Simulation summary

Formula & Space group & System & Functional & Result \\
\hline
Ti3Pd2 & P4/mmm & - & r2SCAN & D(E) averaged from about 0.2 eV below to about 0.2 eV above EF 0.985 states/eV per atom; spin polarisation of the electronic states near the Fermi level 10.09 %; maximum atom-resolved spin moment 0.733 μ_B \\
palladium(II) sulfide(101) slab & P4_2/mmc, no. 131 & thickness t = 6.0 Å & PBEsol & work function 5.68 eV \\